Computed values

DD-r2SCAN gives Au in an interstitial position (Au$_{i}$) in α-quartz silica (P3$_{2}$21, #154) (total magnetic moment 1 μB for q = 0 and 0 μB for q = -1, metastable configuration at q = -1) (remark: one charge is never the lowest (negative U); such values missed their lab check) a relaxation energy in charge state 0, from the equilibrium geometry of charge state -1 of 1.32 eV, a dimensionless Huang–Rhys coupling constant S for the defect relaxing in charge state 0 from its charge -1 geometry of 40, an energy of the effective phonon mode at charge 0, 1D configuration coordinate for the 0/-1 transition of 26 meV, a relaxation energy in charge state -1, from the equilibrium geometry of charge state 0 of 1.51 eV, a dimensionless Huang–Rhys coupling constant S for the defect relaxing in charge state -1 from its charge 0 geometry of 41 and an energy of the effective phonon mode at charge -1, 1D configuration coordinate for the 0/-1 transition of 31 meV.